Calculated properties

(10-10)-oriented Ta2PtAl3 surface [P6_3/mmc, #194], 8.9 Å slab
functional: DFT (PBEsol)
vacuum work function: 4.11 eV

Nb3W4Mo4, (100)-oriented slab, around 14 Å in thickness, indices relative to the ordered structure's axes, outermost W exchanged for Ta
functional: DFT (PBEsol)
vacuum work function: 3.95 eV

(010)-oriented LaIrZn surface [Pnma, #62], 8.3 Å slab
functional: optB88-vdW
vacuum work function: 3.28 eV

Y3Pt2AgIn3 [P-62m], (10-10) surface, 6.7 Å film
functional: r2SCAN+rVV10+SOC
vacuum work function: 3.53 eV

(110)-oriented Mg4Rh5Ge surface [P4/mmm, #123], 4.3 Å slab
functional: DFT (r2SCAN)
vacuum work function: 4.13 eV

Mg2Rh [P-62m], (10-10) surface, 19.4 Å film
functional: DFT (r2SCAN)
vacuum work function: 3.76 eV

HfSeTe [C2/m, #12], two-dimensional crystal, 3-layer slab
functional: rVV10
vacuum work function: 4.99 eV

VMo11, (001)-oriented slab, approximately 13 Å thick, {110} in cubic notation
functional: hybrid DFT (HSE06)
vacuum work function: 4.59 eV